Calculated properties

Au4Cu5Zn (C2/m), (110) surface, 11.2 Å film
functional: HSEsol
remark: doubtful: it includes the strain energy of another functional's geometry
surface energy σ: 1.51 J/m²

2H-S₂Ta, two-dimensional crystal, layer count 2
functional: r²SCAN+D3(BJ)
remark: doubtful: the average over energy may be far from the value at the Fermi level itself, and can even change the other way
N(E) within ~0.2 eV of E_F: 0.758 states/eV per atom

rocksalt CrN, substitutional Al impurity at the Cr site, dopant: Al, 25%
functional: DFT-PBEsol
remark: not the ground state
lattice parameter along the a axis: 4.090 Å
mean distance between the dopant and its 6 nearest neighbours: 2.045 Å
change in cell volume per atom: 2.972 %

(110) Br₄Cl₂ReTl₂ surface (C2/m), 5.7 Å thick film
functional: PET-OMat-S (machine-learned potential)
remark: not the ground state
surface energy σ: 0.02 J/m²

Mo₄Ni₃ (Cmmm), substitutional Fe impurity at the Mo site (15-fold site), 1 of 16 replaced
functional: r²SCAN+rVV10
remark: doubtful: it includes the strain energy of another functional's geometry
energy of substitution: 0.27 eV

Pt (Fm-3m), substitutional Nb atom, dopant: Nb, 3.7%
functional: DFT-r2SCAN
N(E) within ~0.4 eV of E_F: 1.246 states/eV per atom

BrCdSbSr (R-3m), substitutional As impurity at the Sb site, 1 of 8 replaced
functional: PET-OMat-S+D3(BJ) (machine-learned potential)
energy of substitution: -0.20 eV

Ca2Rh (Fm-3m), (111) surface, 7.9 Å film
functional: DFT-r2SCAN
theoretical energy gap: 0.00 eV

F₆NaRh (Fm-3m)
functional: DFT-PBEsol
net magnetization: 0.25 μ_B/atom

HfZr2S3Te3 (P1)
functional: rVV10
N(E) within ~0.4 eV of E_F: 0.225 states/eV per atom

Sc₃Si₂ (P4/mbm), neutral Si vacancy, Sc-rich limit, 30-atom supercell
functional: BEEF-vdW
remark: doubtful: it includes the strain energy of another functional's geometry
formation energy E_f: 0.69 eV

S₇SeTa₃W (Cm), neutral S self-interstitial, 36-atom simulation cell
functional: r²SCAN+rVV10
N(E) within ~0.4 eV of E_F: 0.473 states/eV per atom

SSbTe (P-1)
functional: DFT-PBEsol
lattice parameter along the a axis: 4.097 Å
length of lattice vector b: 6.457 Å
c: 7.364 Å
ρ_calc: 5.581 g/cm³
mean NN distance: 2.558 Å
average distance d_avg from S to the 3 nearest atoms: 2.671 Å

Ga₅InN₅Sb (P3m1), substitutional P impurity at the N site (site 3 of 5), 1 of 15 replaced
functional: r²SCAN+SOC
N(E) within ~0.4 eV of E_F: 0.118 states/eV per atom

NiCuAl (Cmcm)
functional: DFT-HSE06
remark: doubtful: it includes the strain energy of another functional's geometry
E_f: -0.44 eV/atom

F₅Li₃OV (P1), substitutional Fe impurity at the vanadium site, 1 of 4 replaced
functional: BEEF-vdW
remark: doubtful: it includes the strain energy of another functional's geometry
energy of substitution: 4.51 eV

Cu₂Mg₃P₄Zn₂ (P-3m1), neutral P vacancy (7-fold site), 33-atom simulation cell
functional: DFT-r2SCAN
average outward displacement of the defect's nearest neighbors: -0.107 Å
maximum host-atom displacement: 0.416 Å

(10-10) AlCCrTa surface (P6₃mc), 12.9 Å thick film
functional: AM05
remark: doubtful
work function Φ: 3.77 eV

Al₃As₂Ga₃P₄ (Cm), substitutional Zn impurity at the Ga site (site 3 of 3), 1 of 9 replaced
functional: PET-MAD-S 1.6+D3(BJ) (machine-learned potential)
energy of substitution: 0.66 eV

Mg3Y3CuSi2 (P-62m), (10-10) surface, 18.5 Å film
functional: optB88-vdW
work function Φ: 3.17 eV

O₈W₂Zr (P-3m1), two-dimensional crystal, 1-layer
functional: HSE12s+SOC
VBM depth below vacuum: 10.44 eV

(010) Nb₄W₃ surface (Cm), 4.8 Å thick film
functional: EV93
work function Φ: 3.12 eV

Cu₂In₃Mg₃Rh (P-62m)
functional: HISS
remark: doubtful
N(E) within ~0.2 eV of E_F: 0.313 states/eV per atom

In₂LaNi₉ (P4/mbm)
functional: r²SCAN+rVV10
N(E) within ~0.4 eV of E_F: 0.924 states/eV per atom
spin polarisation near the Fermi level: -45.36 %
largest atomic spin magnetic moment: 0.491 μ_B